First-principles data

MACE-MPA-0 (machine-learned potential) run on trigonal AuAlSeTe (space group P3m1), pressure: 2 GPa finished: volume = 27.4 Å³ per atom
r²SCAN+D3(BJ) run on trigonal SiC (carborundum) (space group P3m1) finished: calculated band gap = 2.14 eV [experiment: SiC (3C): band gap = 2.3 eV (indirect; same value listed for 0 K and room temperature)]
PET-OMat-S (machine-learned potential) run on Hf3IrSi4 (space group Pm) finished: energy of formation = -0.62 eV per atom
MACE-MPA-0 (machine-learned potential) run on trigonal Cd2HgS2Se (space group P3m1) finished: elastic constant C44 = 11.25 GPa, Poisson's ratio (Hill average) = 0.371, longitudinal speed of sound in a polycrystal = 3.335 km/s, transverse speed of sound in a polycrystal = 1.509 km/s, elastic Debye temperature = 167.1 K
rev-vdW-DF2 run on MoVSn2Se8 (space group P2/m) finished: energy of formation = -0.39 eV per atom
PET-MAD-S 1.6+D3(BJ) (machine-learned potential) run on spinel tritin tetranitride, pressure: 12 GPa finished: volume = 12.4 Å³ per atom
LDA run on Na2Ni2CS (space group P4mm) finished: energy of formation = -0.09 eV per atom
GGA-PBE run on orthorhombic Fe3Pt2Ni3 (space group Pmmm), +3% shear, axes [100] and [010] finished: mean distance to the nearest neighbour = 2.577 Å, shortest distance from Fe to its first shell of neighbours = 2.577 Å, longest distance from Fe to its first shell of neighbours = 2.656 Å
PET-MAD-S 1.6 (machine-learned potential) run on TaWMoN3 (space group R3) finished: energy of formation = -0.65 eV per atom
rev-vdW-DF2 run on hexagonal AlB3N2P2 (space group P-6m2) finished: volume = 13.5 Å³ per atom
HSE06@PBE run on monoclinic caustic soda finished: calculated smallest direct gap = 4.581 eV
PET-MAD-S 1.6 (machine-learned potential) run on monoclinic Nb2S3Se (space group Pm) (remark: doubtful: it includes the strain energy of another functional's geometry) finished: energy of formation = -1.15 eV per atom
PET-MAD-S 1.6 (machine-learned potential) run on monoclinic InGa2Al3Sb6 (space group Cm) finished: lowest optical phonon at the zone centre (negative if imaginary) = 40.09 cm⁻¹
GGA-PBE run on high quartz (silicon(IV) oxide), +3% equibiaxial strain in (0001) finished: lattice constant a = 5.261 Å, lattice constant c = 5.382 Å, density = 2.320 g/cm³, mean distance to the nearest neighbour = 1.632 Å, shortest distance from O to its first shell of neighbours = 1.632 Å, longest distance from O to its first shell of neighbours = 1.632 Å [experiment: unstrained SiO2 (β-quartz, P6222): a = 5.02, c = 5.48 Å (single crystal, high-temperature phase, stable above 573 C), density = 2.533 g/cm³]
GGA-PBE run on tetragonal Ba4PbSn5O15 (space group P4/mmm), +1% equibiaxial strain in (001) finished: energy relative to the unstrained cell = 2.233 meV/atom, mean in-plane stress, positive in tension = 2.648 GPa
GGA-PBE run on trigonal GeSi2C3 (space group P3m1) finished: elastic constant C33 = 489.9 GPa, elastic constant C44 = 149.2 GPa
GFN1-xTB (tight binding) run on GeSi9 (space group R3m), -0.75% biaxial strain in the (0001) plane finished: energy relative to the unstrained cell = 1.407 meV/atom, mean in-plane stress, positive in tension = -1.374 GPa
SevenNet-0 (machine-learned potential) run on tetragonal Ca2TiRuO6 (space group P4/mmm) (remark: without LO-TO splitting) finished: top optical phonon = 759 cm⁻¹
PBE+D3(BJ) run on La3Pb7 (space group Cmmm) (remark: doubtful: it includes the strain energy of another functional's geometry) finished: energy of formation = -0.53 eV per atom
r²SCANh run on tetragonal Ba2TiSnO6 (space group P4/mmm) finished: calculated band gap = 3.06 eV
GGA-PBE run on cubic perovskite barium metastannate, uniaxially strained by -1.5% along [001], zero transverse strain finished: mean distance to the nearest neighbour = 2.249 Å, shortest distance from Sn to its first shell of neighbours = 2.061 Å, longest distance from Sn to its first shell of neighbours = 2.092 Å
LDA run on monoclinic W3MoSe4Te4 (space group Pm) finished: hole mass (harmonic mean over directions) = 1.229 m_e
GGA-PBEsol run on CuZnS2 (space group P-4m2) finished: volume = 18.0 Å³ per atom
PET-OMAD-S (machine-learned potential) run on rhombohedral TiNbCSi (space group R3m) finished: bulk modulus = 172 GPa